DFT results

When a Zn atom (bonded to 4 O; 2.96 Å from the defect) at an O vacancy holding one H (charge +1; as H on metal; the missing O was bonded to 1 In and 2 Ga; nearest metals Ga at 1.7 Å, In at 2.2 Å, Ga at 2.5 Å, Zn at 3.0 Å and Ga at 3.5 Å) in low-density amorphous InGaZnO4 (5.53 g/cm³) is calculated with HSE06 on r2SCAN geometries (remark: such values missed their lab check; a learned potential made the glass), the ⁶⁷Zn NMR quadrupolar coupling parameter C_Q is -15.2 MHz.

When Au(Hf) in HZO [Cmmm] is calculated with DFT-HSE06, the full width at half maximum of the emission band at 300 K for hole capture at charge -2 is 0.76 eV.

We ran DFT-PBEsol on anatase TiO2 with 1 Al for Ti and 1 interstitial H in 8 formula units (lowest arrangement found, stress-free, space group P1, the ideal anatase cell's axes a ≤ b) (remark: not checked against measurements; includes local shifts around the defects) and found that its average Ti polar off-centering along a is 0.020 Å, its average b-axis polar displacement of titanium atoms is 0.016 Å, its mean Ti polar displacement ⟨uc⟩ is 0.034 Å and its ionic polarization calculated from formal charges is 5.0 μC/cm².

We ran r2SCAN+rVV10//rev-vdW-DF2 on the reaction SiH3SiH2SiH2* → SiH3SiH2* + SiH2* on Si-terminated NbSi2(10-12) (remark: the same calculation in rev-vdW-DF2 missed its lab check) and found that its Ea from the adsorbed reactant is 0.43 eV.

We ran HSE06-D3(BJ)//r2SCAN+rVV10 on AlCl3 adsorbed on a full inhibitor layer of (dimethylamino)trimethylsilane (bound by SiMe3(NMe2) + H* → SiC3H9* + C2H7N; 0.7 per nm²) on model SiOCH: methylated a-SiO2, 2.8 Si-CH3 nm⁻², 1.4 OH nm⁻² (1.45 nm² cell) (remark: not checked against measurements; one patch of a glass that a learned potential made; the slab may have a lower form) and found that its energy change on adsorption of the intact molecule (negative if bound) is -1.24 eV.

When the reaction OH* + aniline → NHPh* + H2O (surface group's replacement) on anatase TiO2(001) surface hydroxylated with 4.7 singly coordinated (terminal) OH per nm² (1.28 nm² cell) is calculated with r2SCAN+rVV10, the ΔE_ZPE of the intrinsic activation barrier (adsorbed state → TS) is -0.13 eV, the zero-point energy correction to the transition-state energy relative to the separated reactants is -0.08 eV, the ZPE contribution to the adsorption energy of the precursor state before reaction is 0.05 eV and the zero-point energy correction to the reaction energy from the separated reactants to the separated products is -0.10 eV.

We ran DFT-PBEsol on an N vacancy in a stack of amorphous Al2O3 between TaN(001) electrodes (4.4 Å inside the electrode from interface 1, at a site bonded to 6 Ta, 8.0×10¹³ per cm²) (remark: one site in one model; includes a wider rearrangement of the stack; not checked against measurements) and found that its formation energy at the Fermi energy of the electrode, using the N2 molecule as the chemical potential reference is 1.14 eV.

We ran r2SCAN-D4/SMD//B3LYP-D4 on the aqueous cleavage of the Si-O bond of Si(OH)2F-OSiH3 (a cluster model of SiO2) by acid hydrolysis with H3O⁺ (2 further explicit waters, etchant at 1 mol/L, associative path) (remark: this method missed its lab check; in ωB97M-V/SMD it lies below a neighboring minimum, so is no barrier from that side; the vibrations don't confirm a saddle; probably too high, as the hydronium must stay beside the bond) and found that its relative Gibbs energy of TS2 (hydrogen transfer, 25 °C, separated reactants as zero) is 70.7 kJ/mol.

When a Cl atom (bonded to Mo, and to Si of the surface) of intact adsorbed MoO2Cl2 on bare NiSi(010), in the setting Pnma, whose b is the shortest axis (coverage 0.89 per nm²) is calculated with r2SCAN on r2SCAN+rVV10 geometries (remark: the thin slab distorts; the surface is metastable, as it has a lower form), the atoms-in-molecules (AIM) charge on Cl in the ground state is -0.70 e, the Bader charge of Cl with the core hole (hole charge included) is -0.08 e and the adsorbate's uptake of Bader electrons in response to core ionisation (overstates the charge transfer) is 0.52.

When 4H-SiC (P63mc) doped with 7.6×10²⁰ cm⁻³ P (1.56% of the Si sublattice) (periodic array of neutral dopants, site beside 4 C (quasi-cubic), at the undoped r2SCAN lattice, site symmetry 3m, no spin-orbit coupling) is calculated with HSE06 on r2SCAN geometries (remark: not checked against measurements), the theoretical undoped band-gap energy Eg0 is 3.136 eV.

We ran PBE0-D3(BJ) on the gas-phase reaction Al(CH3)I2 → AlI2 + CH3 (remark: not checked against measurements) and found that its ΔH_rxn at 298 K is 319.1 kJ/mol and its ΔrS(298 K, 1 bar) is 155 J/(mol K).

We ran optB88-vdW//rev-vdW-DF2 on the reaction SiCl3CH3* → SiCl2CH3* + Cl* on Si-terminated TaSi2(10-12) (remark: the same calculation in rev-vdW-DF2 missed its lab check) and found that its Ea from the adsorbed reactant is 0.62 eV and its apparent activation barrier, referenced to the gas-phase reactant is 0.08 eV.

When the gas-phase dissociative electron attachment e⁻ + SiMe3(NC4H8) → SiMe3 + NC4H8⁻ (ligand: pyrrolidino) is calculated with CCSD(T)//ωB97X-D3(BJ) (remark: not checked against measurements), the thermodynamic threshold energy at 0 K is 3.50 eV.

We ran r2SCAN+rVV10 on an F atom (in F5W; bonded to W, and to Mo of the surface; one of 2 alike) of the adsorbed product of the step WF6 → WF5* + F* on Mo(110), with half a layer of O in threefold hollows (2×1) (coverage 0.89 per nm²) (remark: the product may have lower forms) and found that its internuclear distance of the fluorine-tungsten bond is 2.16 Å, its F–Mo bond length to the surface is 2.13 Å and its vertical position with respect to the top non-H surface atom prior to adsorption is 0.8 Å.

When Fe on Ga's site next to interstitial H in beta-Ga2O3 [C2/m] (charge +1, spin 5/2, on the Ga site with 6 O at a mean 2.00 Å, about Cs symmetry, nucleus: Ga with 6 O at 1.93 to 2.08 Å, 3.06 Å from the atom with the most spin, mean of 2 alike) is calculated with DD-PBE0 on HSE06 geometries (remark: the isotropic part lacks core polarization), the isotropic hyperfine parameter a(⁶⁹Ga) is 3.77 MHz and the ⁶⁹Ga anisotropic hyperfine parameter b (A∥ = a + 2b) is 0.74 MHz.

We ran transition-state theory on rev-vdW-DF2//r2SCAN+rVV10 on the reaction O-H* + RuO4 → O-RuO3(OH)* on model Ru native oxide: disordered RuO2 overlayer on Ru(0001), 3.8 OH per nm² (1.57 nm² cell, gas at 10 Pa) (remark: this method missed its lab check on sticking probabilities; a structure isn't fully relaxed; includes a rearrangement of the surface; its electronic state is in doubt; one patch of a glass that a learned potential made) and found that its Arrhenius activation energy referenced to the adsorbed state at 250 °C is 0.58 eV, its base-10 logarithm of the unimolecular rate constant from the adsorbed state in s⁻¹ at 250 °C is 7.5 and its log10 of the gross forward rate per site in s⁻¹ at 250 °C, not corrected for the reverse reaction is 4.3.